| Formula | Case | Method | Remark | Free surface segregation energy E_seg (bulk Mo substitutional reference, as-cleaved solute site, exothermic negative) [eV] |
|---|---|---|---|---|
| Br segregated at the Σ5 (210)[001] symmetric tilt grain boundary in bcc Mo | one solute per 0.89 nm² of boundary area | r2SCAN | not checked against measurements | -6.31 |